| formula | functional | remark | result |
|---|---|---|---|
| the reaction AlHF* → AlH* + F* on Al/Co-terminated CoAl(110) | RPBE//rev-vdW-DF2 | - | activation barrier from the adsorbed reactant 1.63 eV |
| the reaction TaBr2* + H* → TaBr* + HBr* on Si-terminated TaSi2(10-12) | optB88-vdW//rev-vdW-DF2 | the same calculation in rev-vdW-DF2 missed its lab check | activation barrier from the separately adsorbed reactants 1.55 eV |